Relaxed structures from a DFT study of Al on Si's site near the interface of Si3N4 on the polar faces of Al0.25Ga0.75N

They can include metastable forms and reference structures, such as a clean host or a free molecule. Learned potentials proposed many of the starting structures, and made any amorphous part.

A periodic cell (Al21Ga55H21N146Si49, charge +1), relaxed in HSE06:
292
Lattice="11.4786 0 0 -0.4415 11.4701 0 -0.3003 -0.2072 23.7841" pbc="T T T"
H 7.249 10.321 0.034
N 10.196 1.206 0.474
N 0.039 6.634 0.534
N 9.171 4.411 0.681
N 6.987 1.985 0.803
N 3.827 2.721 0.832
N 0.748 3.526 0.834
N 6.087 5.032 0.765
N 2.121 8.904 0.842
N 10.559 9.683 0.824
N 4.297 11.087 0.783
N 8.302 7.375 0.924
N 5.241 8.048 0.917
N 1.633 0.42 0.955
N 3.098 5.812 0.966
N 7.462 10.425 1.013
Ga 8.74 2.501 1.238
Ga 10.137 7.86 1.328
Al 9.246 10.971 1.309
Ga 6.531 0.282 1.427
Ga 3.356 0.902 1.434
Al 0.402 1.682 1.351
Ga 5.683 3.197 1.391
Ga 10.95 4.875 1.39
Ga 7.83 5.576 1.44
Al 4.763 6.274 1.45
Ga 1.786 7.056 1.369
Al 0.835 10.192 1.415
Ga 2.575 4.099 1.452
Ga 6.984 8.633 1.548
Ga 3.897 9.334 1.493
N 8.79 2.516 3.249
N 9.225 10.937 3.229
N 0.356 1.757 3.268
N 10.963 4.847 3.306
N 10.1 7.84 3.292
N 0.858 10.076 3.325
N 6.523 0.208 3.374
N 3.49 0.958 3.381
N 5.659 3.325 3.353
N 2.575 4.056 3.4
N 7.825 5.548 3.367
N 4.827 6.332 3.372
N 1.731 7.114 3.369
N 3.894 9.323 3.42
N 6.947 8.614 3.458
Ga 1.684 0.446 3.903
Ga 10.096 1.242 3.927
Ga 6.995 2.018 3.915
Ga 9.202 4.286 3.939
Al 3.042 5.83 3.905
Ga 10.544 9.647 3.918
Ga 3.902 2.757 3.978
Ga 0.804 3.52 3.951
Al 6.087 5.057 3.967
Ga -0.033 6.608 3.982
Ga 8.329 7.342 3.971
Al 5.211 8.08 4.008
Al 2.136 8.855 3.989
Ga 7.452 10.439 3.959
Ga 4.339 11.145 4.026
N 3.004 5.841 5.838
N 1.694 0.454 5.883
N 10.097 1.222 5.883
N 6.986 1.961 5.892
N 3.897 2.748 5.923
N 0.781 3.538 5.909
N 9.253 4.295 5.896
N 6.108 5.043 5.857
N -0.029 6.555 5.94
N 8.333 7.359 5.917
N 5.187 8.128 5.891
N 2.161 8.85 5.894
N 10.533 9.646 5.874
N 7.422 10.459 5.916
N 4.364 11.128 5.979
Al 6.542 0.218 6.51
Ga 3.451 0.964 6.548
Ga 0.385 1.731 6.533
Ga 8.761 2.49 6.492
Ga 5.668 3.258 6.52
Ga 2.576 4.05 6.503
Al 10.989 4.791 6.498
Ga 7.875 5.551 6.48
Ga 4.775 6.318 6.503
Al 1.729 7.089 6.472
Ga 10.115 7.87 6.514
Ga 6.968 8.65 6.479
Al 3.889 9.367 6.51
Ga 0.828 10.142 6.529
Ga 9.213 10.913 6.525
N 6.528 0.224 8.417
N 8.76 2.487 8.44
N 11.008 4.768 8.397
N 7.838 5.546 8.431
N 1.74 7.085 8.369
N 6.932 8.638 8.433
N 3.913 9.33 8.408
N 3.419 0.998 8.515
N 0.417 1.687 8.505
N 5.634 3.287 8.484
N 2.628 4.007 8.468
N 4.836 6.314 8.474
N 10.107 7.896 8.473
N 0.834 10.175 8.512
N 9.217 10.904 8.487
Ga 9.219 4.287 8.981
Al 6.112 5.028 9.038
Ga -0.022 6.578 8.972
Ga 8.296 7.371 8.952
Al 5.211 8.092 9.004
Ga 7.421 10.43 9.044
Ga 4.306 11.137 9.047
Al 1.713 0.44 9.143
Ga 10.094 1.226 9.09
Ga 6.977 2.002 9.072
Al 3.904 2.752 9.095
Ga 0.872 3.489 9.092
Ga 3.036 5.807 9.083
Ga 2.145 8.851 9.088
Ga 10.554 9.681 9.176
N 9.236 4.29 10.92
N 0 6.599 10.903
N 8.297 7.419 10.881
N 5.199 8.098 10.91
N 10.074 1.277 11.04
N 7.036 1.99 11.042
N 3.916 2.759 10.995
N 6.168 5.011 10.952
N 2.997 5.844 11.047
N 7.418 10.45 11.007
N 4.26 11.05 10.993
N 1.665 0.416 11.055
N 0.871 3.459 11.087
N 2.159 8.796 11.066
N 10.529 9.692 11.265
Ga 11.033 4.806 11.447
Ga 7.931 5.624 11.437
Ga 10.09 7.823 11.476
Ga 6.95 8.659 11.47
Ga 6.444 0.208 11.571
Al 0.366 1.685 11.624
Al 8.785 2.555 11.556
Ga 4.819 6.282 11.555
Al 1.673 7.06 11.649
Al 3.897 9.278 11.567
Ga 3.446 0.958 11.698
Ga 5.674 3.229 11.653
Ga 2.641 4.047 11.786
Ga 9.118 11.027 11.755
Ga 0.929 10.107 11.862
H 0.253 1.511 13.204
H 3.541 1.043 13.262
N 8.643 6.029 13.315
N 9.793 7.161 13.304
N 6.144 0.011 13.432
N 8.905 2.907 13.365
N 10.976 4.991 13.408
N 5.177 6.175 13.463
N 1.331 7.15 13.529
N 6.841 8.72 13.483
N 3.964 8.713 13.554
N 5.572 3.191 13.679
N 2.979 4.374 13.668
H 0.137 4.293 13.807
N 1.502 9.804 13.817
N 8.468 11.344 13.793
H 6.545 3.365 13.95
Si 9.322 4.481 13.869
H 4.104 9.66 13.94
Si -0.165 6.598 14.131
Si 5.391 7.738 14.077
Al 8.249 7.653 14.129
Si 4.606 4.685 14.213
Si 6.887 10.509 14.158
Si 2.307 8.342 14.337
H 0.538 2.551 14.397
H 9.236 10.941 14.371
Si 5.769 1.283 14.567
Si 8.698 1.659 14.605
N 0.611 3.321 15.071
Si 2.217 3.912 15.139
Si 0.886 10.605 15.125
N 7.207 1.663 15.308
N 1.521 0.798 15.381
N 9.257 4.355 15.534
N 10.665 10.632 15.547
N 10.075 1.816 15.712
N 3.395 2.747 15.694
N 4.664 0.456 15.766
N 5.705 7.693 15.764
N 8.505 8.056 15.827
N 6.559 10.193 15.794
N 4.708 4.857 15.947
N -0.408 6.762 15.853
Si 10.617 3.42 16.021
N 2.801 8.048 16.001
Si -0.122 0.802 16.126
Si 3.033 1.188 16.131
H 9.154 5.172 16.117
N 1.94 5.263 16.255
Si 7.025 8.647 16.405
Si 4.548 3.351 16.84
Si 9.83 7.62 16.797
Si 4.365 7.943 16.763
N 1.29 10.028 16.753
Si 5.276 10.897 16.783
H 6.422 2.094 16.93
Si 0.48 5.724 17.027
Si 3.44 5.405 17.063
Si -0.354 10.216 17.177
N 4.238 9.585 17.38
N 11.036 4.204 17.461
Si 2.51 9.178 17.469
N 5.677 2.36 17.598
H 6.808 6.084 17.707
N 2.598 1.366 17.777
N 10.358 8.919 17.84
N -0.154 0.331 17.86
N 3.493 4.014 18.049
N 9.398 6.447 17.951
N 4.052 6.716 17.957
N 6.839 0.123 18.057
N 7.05 8.789 18.082
H 2.037 0.632 18.179
N 0.596 6.738 18.439
H 8.734 2.139 18.502
Si 7.925 6.013 18.665
Si 2.678 2.736 18.79
Si 7.356 10.383 18.787
Si 10.041 3.892 18.911
Si 5.895 1.295 19.02
N 9.629 2.212 18.976
N 8.345 4.445 19.201
Si 10.563 6.516 19.244
N 2.094 8.854 19.196
Si 10.355 0.696 19.284
N 8.979 10.677 19.372
Si 10.117 9.309 19.528
Si 6.489 8.136 19.631
Si 4.268 6.288 19.686
N 4.976 -0.06 19.827
N 1.304 3.036 19.818
Si 1.597 7.268 19.792
N 10.926 4.975 19.931
N 3.817 2.302 19.977
N 5.417 4.917 20.031
N 2.558 5.865 20.122
N 7.495 6.868 20.124
N 6.395 2.495 20.238
N 9.893 7.778 20.186
N 4.879 7.934 20.15
N 6.632 9.768 20.219
Si 7.099 4.064 20.301
N 2.136 0.327 20.355
Si 1.715 10.073 20.445
Si 1.124 4.658 20.468
N -0.027 9.897 20.488
Si 4.891 3.377 20.617
Si 3.766 0.743 20.659
Si 4.775 9.758 20.681
Si 1.127 1.609 20.902
N 10.985 0.95 20.997
H -0.381 10.716 20.995
Si 8.692 7.378 21.341
N 0.694 7.36 21.399
H 0.158 8.226 21.36
N 3.132 9.898 21.538
Si 7.258 10.1 21.808
N 8.37 0.284 22.032
N 7.342 4.334 22.038
N 0.77 4.83 22.18
N 9.544 6.03 22.219
N 8.198 8.745 22.198
H 7.563 0.84 22.333
N 4.059 0.951 22.337
N 4.5 3.654 22.27
N 5.521 10.157 22.287
Si 9.807 1.262 22.381
N 1.662 2.303 22.392
N 10.102 3.04 22.385
H 5.456 6.148 22.397
Si -0.169 6.238 22.496
Si 8.952 4.409 22.692
Si 5.757 4.758 22.794
Si 4.041 10.842 22.821
Si 3.414 2.422 22.896
Si 0.362 3.352 22.894
H 1.893 8.686 23.606
H 10.211 9.456 23.586
H 7.944 7.337 23.7
H 4.973 7.895 23.682

A periodic cell (Al21Ga55H21N146Si49, net moment 1 μB), relaxed in HSE06:
292
Lattice="11.4786 0 0 -0.4415 11.4701 0 -0.3003 -0.2072 23.7841" pbc="T T T"
H 7.269 10.321 0.025
N 10.194 1.208 0.475
N 0.035 6.636 0.537
N 9.169 4.414 0.681
N 6.987 1.986 0.8
N 3.826 2.722 0.833
N 0.746 3.528 0.838
N 6.084 5.033 0.765
N 2.118 8.905 0.842
N 10.557 9.686 0.824
N 4.297 11.085 0.777
N 8.3 7.377 0.92
N 5.238 8.048 0.913
N 1.631 0.421 0.954
N 3.095 5.812 0.962
N 7.463 10.426 1.008
Ga 8.739 2.503 1.242
Ga 10.135 7.862 1.331
Al 9.245 10.974 1.314
Ga 6.532 0.281 1.423
Ga 3.356 0.901 1.434
Al 0.401 1.683 1.355
Ga 5.682 3.197 1.394
Ga 10.947 4.877 1.394
Ga 7.828 5.578 1.441
Ga 1.783 7.056 1.372
Al 0.833 10.194 1.418
Ga 2.573 4.101 1.456
Al 4.758 6.274 1.452
Ga 6.982 8.635 1.543
Ga 3.894 9.335 1.493
N 8.787 2.517 3.25
N 9.222 10.939 3.231
N 0.353 1.758 3.27
N 10.959 4.848 3.307
N 10.097 7.843 3.291
N 0.855 10.078 3.325
N 6.521 0.208 3.37
N 3.487 0.958 3.38
N 5.657 3.324 3.353
N 2.57 4.056 3.401
N 7.821 5.549 3.364
N 4.822 6.331 3.371
N 1.728 7.115 3.368
N 3.892 9.323 3.417
N 6.943 8.615 3.451
Ga 1.681 0.448 3.911
Ga 10.093 1.243 3.935
Ga 6.993 2.016 3.922
Ga 9.198 4.288 3.946
Al 3.037 5.831 3.913
Ga 10.541 9.649 3.925
Ga 3.899 2.757 3.984
Ga 0.799 3.522 3.959
Al 6.084 5.057 3.97
Ga -0.038 6.61 3.988
Ga 8.326 7.343 3.974
Al 5.209 8.081 4.009
Al 2.133 8.856 3.992
Ga 7.448 10.437 3.964
Ga 4.338 11.146 4.03
N 2.995 5.84 5.84
N 1.69 0.458 5.886
N 10.093 1.224 5.887
N 6.983 1.957 5.894
N 3.891 2.748 5.925
N 0.773 3.54 5.912
N 9.248 4.297 5.896
N 6.103 5.04 5.854
N -0.035 6.557 5.938
N 8.33 7.359 5.91
N 5.185 8.128 5.887
N 2.158 8.851 5.892
N 10.53 9.648 5.877
N 7.418 10.455 5.915
N 4.362 11.129 5.979
Al 6.541 0.212 6.523
Ga 0.381 1.734 6.548
Ga 8.757 2.494 6.503
Ga 5.664 3.256 6.526
Ga 2.567 4.05 6.514
Al 10.981 4.796 6.511
Ga 7.869 5.555 6.49
Ga 4.769 6.317 6.505
Al 1.721 7.091 6.482
Ga 10.109 7.871 6.526
Ga 6.969 8.644 6.494
Al 3.888 9.364 6.515
Ga 0.826 10.143 6.54
Ga 9.206 10.914 6.535
Ga 3.448 0.963 6.558
N 6.529 0.214 8.426
N 8.753 2.491 8.443
N 10.995 4.779 8.405
N 7.825 5.547 8.427
N 1.73 7.089 8.371
N 6.935 8.625 8.435
N 3.912 9.327 8.403
N 3.417 0.997 8.52
N 0.413 1.692 8.517
N 5.628 3.278 8.483
N 2.612 4.003 8.475
N 4.824 6.309 8.462
N 10.103 7.902 8.471
N 0.839 10.183 8.514
N 9.206 10.907 8.486
Ga 9.202 4.298 9.007
Al 6.101 5.027 9.04
Ga -0.033 6.589 9.002
Ga 8.301 7.361 8.998
Al 5.211 8.085 9.014
Ga 10.085 1.228 9.098
Ga 6.976 1.994 9.085
Al 3.896 2.752 9.098
Ga 0.847 3.504 9.118
Ga 3.024 5.808 9.086
Ga 2.148 8.851 9.102
Ga 7.417 10.407 9.073
Ga 4.304 11.129 9.057
Al 1.712 0.446 9.158
Ga 10.553 9.688 9.178
N 9.209 4.294 10.927
N 6.125 4.995 10.934
N -0.005 6.619 10.926
N 8.327 7.388 10.908
N 5.187 8.079 10.893
N 10.067 1.281 11.041
N 3.902 2.757 10.999
N 2.971 5.832 11.034
N 7.418 10.415 11.028
N 4.255 11.04 10.997
N 1.676 0.437 11.078
N 7.035 1.977 11.056
N 0.83 3.48 11.114
N 2.163 8.799 11.072
N 10.544 9.738 11.214
Ga 10.981 4.845 11.498
Ga 7.872 5.607 11.527
Ga 10.101 7.87 11.532
Ga 6.453 0.164 11.59
Al 0.351 1.696 11.638
Al 8.787 2.566 11.564
Ga 5.667 3.224 11.626
Ga 4.79 6.272 11.559
Ga 6.951 8.604 11.559
Al 3.913 9.258 11.592
Ga 3.464 0.957 11.7
Al 1.677 7.059 11.67
Ga 9.113 11.019 11.742
Ga 2.61 4.049 11.781
Ga 0.932 10.109 11.862
H 0.239 1.503 13.218
H 3.652 1.108 13.28
N 6.074 0.037 13.423
N 8.961 2.917 13.372
N 10.85 5.145 13.439
N 8.155 5.751 13.405
N 10.045 7.673 13.425
N 6.856 8.408 13.429
N 5.03 6.12 13.461
N 1.425 7.124 13.555
N 4.002 8.7 13.553
N 5.568 3.148 13.734
N 2.948 4.29 13.663
N 9.009 -0.017 13.806
H 0.027 4.461 13.845
N 1.515 9.808 13.822
H 6.541 3.394 13.944
Si 9.192 4.535 13.899
H 4.22 9.637 13.929
Al 8.312 7.479 14.044
Si 5.452 7.666 14.037
Si -0.146 6.75 14.139
Si 4.549 4.671 14.218
H 0.471 2.622 14.339
Si 2.368 8.349 14.325
H 9.3 10.963 14.366
Si 5.62 1.362 14.468
Si 6.934 11.167 14.478
Si 8.842 1.704 14.562
N 0.565 3.373 15.031
N 7.265 1.385 15.144
Si 2.18 3.91 15.134
Si 0.887 10.607 15.125
N 1.523 0.808 15.386
N 9.216 4.328 15.572
N 10.667 10.653 15.556
N 3.371 2.752 15.712
N 4.658 0.49 15.779
N 10.095 1.839 15.768
N 5.688 7.681 15.756
N 8.493 7.977 15.794
N 6.568 10.207 15.814
N -0.385 6.789 15.877
Si 10.614 3.459 16.03
N 4.693 4.851 15.951
N 2.802 8.057 16.016
Si -0.101 0.814 16.148
Si 3.022 1.191 16.149
H 9.06 5.134 16.161
N 1.938 5.259 16.261
Si 7.033 8.625 16.322
Si 4.529 3.36 16.847
Si 9.81 7.615 16.776
Si 4.373 7.949 16.753
N 1.288 10.039 16.76
Si 5.261 10.888 16.794
H 6.412 2.072 16.939
Si 0.485 5.75 17.025
Si 3.434 5.413 17.062
Si -0.358 10.214 17.178
N 4.231 9.594 17.389
N 11.054 4.218 17.474
Si 2.507 9.173 17.459
N 5.684 2.379 17.589
H 6.815 6.076 17.7
N 2.587 1.373 17.793
N 10.342 8.922 17.834
N -0.145 0.332 17.875
N 9.409 6.446 17.957
N 4.048 6.721 17.96
N 7.044 8.796 18.036
N 6.837 0.144 18.054
N 3.491 4.023 18.065
H 2.033 0.637 18.201
H 8.73 2.154 18.543
N 0.606 6.745 18.454
Si 7.933 6.016 18.656
Si 2.672 2.746 18.8
Si 7.355 10.38 18.754
Si 10.051 3.904 18.914
Si 5.895 1.3 19.024
N 9.64 2.222 18.987
N 8.349 4.449 19.205
Si 10.568 6.526 19.244
N 2.098 8.858 19.198
Si 10.356 0.698 19.287
N 8.973 10.684 19.367
Si 10.112 9.313 19.517
Si 6.491 8.143 19.588
Si 4.268 6.296 19.681
N 4.975 -0.051 19.825
N 1.302 3.044 19.831
Si 1.601 7.275 19.799
N 10.927 4.986 19.942
N 3.817 2.307 19.979
N 5.418 4.923 20.036
N 2.562 5.872 20.138
N 7.493 6.878 20.11
N 4.885 7.94 20.139
N 6.393 2.504 20.235
N 9.896 7.786 20.19
N 6.633 9.771 20.195
Si 7.098 4.076 20.299
N 2.135 0.332 20.363
Si 1.714 10.076 20.44
Si 1.123 4.669 20.475
N -0.029 9.902 20.479
Si 4.89 3.384 20.618
Si 3.766 0.747 20.66
Si 4.779 9.756 20.668
Si 1.124 1.612 20.909
N 10.985 0.95 21.005
H -0.382 10.717 20.991
Si 8.686 7.385 21.331
N 0.695 7.369 21.41
H 0.154 8.232 21.364
N 3.134 9.901 21.532
Si 7.257 10.103 21.787
N 8.369 0.287 22.029
N 7.341 4.338 22.039
N 0.769 4.836 22.188
N 9.539 6.037 22.221
N 8.194 8.752 22.191
H 7.564 0.838 22.345
N 4.06 0.953 22.338
N 4.499 3.657 22.272
N 5.525 10.162 22.273
Si 9.807 1.265 22.382
N 1.662 2.307 22.398
N 10.101 3.043 22.387
H 5.457 6.152 22.399
Si -0.174 6.245 22.497
Si 8.951 4.414 22.692
Si 5.756 4.761 22.795
Si 4.044 10.841 22.813
Si 3.414 2.424 22.898
Si 0.361 3.357 22.898
H 1.888 8.685 23.606
H 10.207 9.459 23.586
H 7.946 7.335 23.695
H 4.968 7.892 23.678

A periodic cell (Al21Ga55H21N146Si49, charge -1), relaxed in HSE06:
292
Lattice="11.4786 0 0 -0.4415 11.4701 0 -0.3003 -0.2072 23.7841" pbc="T T T"
H 7.258 10.331 0.025
N 10.197 1.206 0.475
N 0.041 6.632 0.532
N 9.173 4.411 0.676
N 6.989 1.985 0.801
N 3.829 2.721 0.826
N 0.751 3.525 0.83
N 6.089 5.032 0.758
N 2.12 8.905 0.84
N 10.559 9.685 0.823
N 4.301 11.083 0.775
N 8.302 7.377 0.916
N 5.241 8.047 0.91
N 1.632 0.42 0.954
N 3.099 5.812 0.959
N 7.464 10.427 1.008
Ga 8.742 2.502 1.239
Ga 10.139 7.859 1.326
Al 9.246 10.975 1.311
Ga 6.531 0.282 1.425
Ga 3.359 0.901 1.429
Al 0.402 1.684 1.352
Ga 5.684 3.198 1.389
Ga 2.577 4.099 1.449
Ga 10.951 4.875 1.388
Ga 7.832 5.576 1.436
Al 4.763 6.272 1.447
Ga 1.785 7.055 1.37
Al 0.835 10.194 1.417
Ga 6.985 8.635 1.541
Ga 3.897 9.334 1.491
N 8.787 2.521 3.247
N 9.222 10.941 3.229
N 0.353 1.762 3.266
N 5.656 3.329 3.349
N 10.96 4.851 3.301
N 10.097 7.844 3.287
N 0.856 10.079 3.324
N 6.521 0.21 3.37
N 3.488 0.961 3.376
N 2.57 4.06 3.396
N 7.821 5.552 3.36
N 4.823 6.334 3.369
N 1.728 7.117 3.365
N 6.943 8.617 3.448
N 3.892 9.325 3.415
Ga 1.681 0.452 3.911
Ga 10.093 1.247 3.934
Ga 6.993 2.021 3.921
Ga 9.198 4.292 3.947
Al 3.037 5.834 3.914
Ga 10.541 9.65 3.925
Ga 3.898 2.761 3.982
Ga 0.799 3.526 3.959
Al 6.085 5.061 3.971
Ga -0.039 6.612 3.989
Ga 8.326 7.345 3.974
Al 5.211 8.084 4.011
Al 2.133 8.857 3.993
Ga 7.447 10.439 3.966
Ga 4.337 11.149 4.03
N 2.993 5.847 5.839
N 1.686 0.465 5.882
N 10.09 1.233 5.882
N 6.98 1.965 5.889
N 3.887 2.755 5.921
N 0.768 3.549 5.91
N 9.245 4.305 5.894
N 6.102 5.049 5.854
N -0.039 6.562 5.936
N 8.328 7.364 5.908
N 5.186 8.136 5.888
N 2.158 8.855 5.89
N 10.527 9.651 5.873
N 7.415 10.459 5.915
N 4.359 11.134 5.977
Al 6.538 0.221 6.523
Ga 8.754 2.502 6.507
Ga 5.66 3.264 6.528
Ga 2.562 4.056 6.52
Al 10.976 4.804 6.521
Ga 7.868 5.563 6.502
Ga 4.766 6.325 6.511
Al 1.716 7.097 6.487
Ga 10.104 7.875 6.536
Ga 6.97 8.647 6.505
Al 3.886 9.37 6.521
Ga 0.824 10.149 6.541
Ga 9.206 10.922 6.534
Ga 3.444 0.97 6.559
Ga 0.376 1.743 6.553
N 6.523 0.228 8.42
N 8.747 2.503 8.442
N 10.984 4.789 8.41
N 7.821 5.56 8.435
N 1.719 7.097 8.373
N 6.937 8.632 8.448
N 3.911 9.335 8.409
N 3.412 1.004 8.514
N 0.406 1.705 8.515
N 5.62 3.291 8.477
N 2.603 4.012 8.475
N 4.817 6.325 8.465
N 10.093 7.909 8.474
N 0.835 10.189 8.503
N 9.205 10.92 8.476
Ga 9.193 4.307 9.031
Al 6.094 5.038 9.049
Ga -0.045 6.599 9.026
Ga 8.304 7.365 9.036
Al 5.21 8.097 9.024
Ga 10.077 1.238 9.109
Ga 6.969 2.01 9.091
Al 3.889 2.761 9.105
Ga 0.836 3.518 9.137
Ga 3.015 5.818 9.091
Ga 2.14 8.859 9.108
Ga 7.419 10.428 9.064
Ga 4.301 11.142 9.063
Al 1.703 0.452 9.156
Ga 10.548 9.697 9.188
N 9.188 4.302 10.943
N 6.105 5.011 10.926
N -0.017 6.631 10.938
N 5.197 8.103 10.916
N 10.057 1.292 11.045
N 7.022 1.996 11.049
N 3.89 2.762 10.994
N 2.966 5.846 11.032
N 8.32 7.399 10.956
N 7.419 10.444 11.012
N 4.259 11.058 11
N 1.662 0.44 11.059
N 0.817 3.495 11.127
N 2.162 8.807 11.073
N 10.543 9.759 11.181
Ga 10.955 4.861 11.54
Ga 6.965 8.641 11.513
Ga 6.451 0.205 11.583
Al 0.344 1.701 11.641
Al 8.777 2.571 11.598
Ga 7.844 5.604 11.586
Ga 4.781 6.285 11.559
Ga 10.114 7.9 11.623
Al 3.903 9.283 11.595
Ga 3.44 0.967 11.706
Ga 5.652 3.243 11.656
Al 1.665 7.064 11.683
Ga 2.608 4.058 11.79
Ga 9.127 11.027 11.766
Ga 0.916 10.115 11.867
H 0.25 1.47 13.213
H 3.557 1.036 13.267
N 6.181 -0.021 13.439
N 8.931 2.877 13.4
N 10.768 5.183 13.449
N 8.014 5.733 13.458
N 5.037 6.194 13.458
N 10.106 7.869 13.483
N 6.885 8.673 13.494
N 1.424 7.109 13.556
N 4.002 8.739 13.565
N 5.575 3.182 13.677
N 2.979 4.322 13.657
N 1.531 9.811 13.818
N 8.49 11.316 13.79
H 6.546 3.395 13.926
H -0.056 4.511 13.874
Si 9.088 4.535 13.912
Al 8.425 7.457 14.023
H 4.149 9.683 13.952
Si -0.207 6.83 14.109
Si 5.43 7.719 14.067
Si 6.925 10.437 14.14
Si 4.596 4.681 14.201
H 0.468 2.636 14.3
Si 2.348 8.334 14.323
H 9.261 10.894 14.349
Si 5.808 1.256 14.565
Si 8.72 1.638 14.609
N 0.568 3.38 14.998
Si 2.19 3.909 15.113
Si 0.887 10.6 15.119
N 7.228 1.631 15.332
N 1.528 0.799 15.384
N 9.212 4.334 15.582
N 10.673 10.641 15.556
N 10.088 1.812 15.734
N 3.373 2.744 15.703
N 4.679 0.445 15.761
N 5.696 7.663 15.763
N 8.485 7.93 15.803
N 6.585 10.152 15.787
N 4.712 4.842 15.942
N -0.377 6.789 15.876
Si 10.601 3.44 15.989
N 2.81 8.052 16.012
Si -0.109 0.805 16.129
Si 3.043 1.178 16.125
H 9.087 5.143 16.171
N 1.951 5.248 16.256
Si 7.049 8.58 16.364
Si 4.547 3.339 16.826
Si 9.825 7.601 16.77
Si 4.374 7.936 16.756
N 1.297 10.032 16.758
Si 5.302 10.87 16.757
H 6.422 2.081 16.908
Si 0.487 5.735 17
Si 3.447 5.392 17.051
Si -0.351 10.207 17.171
N 11.056 4.195 17.448
N 4.255 9.579 17.387
Si 2.524 9.175 17.45
N 5.681 2.349 17.588
H 6.817 6.073 17.712
N 2.62 1.348 17.783
N 10.35 8.913 17.833
N -0.139 0.321 17.872
N 6.857 0.107 18.046
N 9.416 6.439 17.962
N 4.059 6.702 17.956
N 3.509 4.007 18.056
N 7.064 8.77 18.061
H 2.042 0.619 18.172
H 8.79 2.126 18.419
N 0.614 6.725 18.449
Si 7.942 6.005 18.658
Si 2.685 2.729 18.782
Si 7.371 10.36 18.763
Si 10.059 3.888 18.886
Si 5.919 1.279 18.996
N 9.636 2.204 18.979
N 8.356 4.436 19.198
Si 10.578 6.51 19.238
N 2.11 8.848 19.193
Si 10.363 0.687 19.275
N 8.984 10.668 19.377
Si 10.127 9.299 19.513
Si 6.499 8.124 19.606
Si 4.275 6.279 19.672
N 4.989 -0.059 19.825
N 1.305 3.028 19.812
Si 1.611 7.261 19.783
N 10.93 4.965 19.93
N 3.799 2.307 19.998
N 5.428 4.91 20.035
N 2.57 5.858 20.132
N 7.504 6.861 20.122
N 4.892 7.924 20.144
N 6.396 2.485 20.227
N 9.91 7.773 20.191
N 6.641 9.756 20.204
Si 7.108 4.053 20.287
N 2.145 0.318 20.362
Si 1.725 10.063 20.434
Si 1.127 4.653 20.456
N -0.017 9.888 20.483
Si 4.897 3.37 20.608
Si 3.776 0.742 20.653
Si 4.788 9.75 20.665
Si 1.134 1.604 20.894
N 10.991 0.946 20.998
H -0.371 10.707 20.988
Si 8.7 7.374 21.329
N 0.708 7.358 21.406
H 0.168 8.221 21.36
N 3.145 9.889 21.533
Si 7.268 10.089 21.79
N 8.379 0.275 22.033
N 7.35 4.321 22.032
N 0.776 4.825 22.176
N 9.55 6.026 22.219
N 8.206 8.739 22.197
H 7.572 0.825 22.342
N 4.067 0.944 22.335
N 4.513 3.646 22.268
N 5.534 10.151 22.278
Si 9.816 1.258 22.371
N 1.667 2.298 22.39
N 10.107 3.035 22.386
H 5.468 6.144 22.392
Si -0.162 6.235 22.487
Si 8.958 4.405 22.685
Si 5.766 4.752 22.783
Si 4.051 10.834 22.809
Si 3.421 2.418 22.886
Si 0.369 3.348 22.889
H 1.89 8.686 23.604
H 10.208 9.458 23.585
H 7.948 7.341 23.692
H 4.972 7.894 23.675
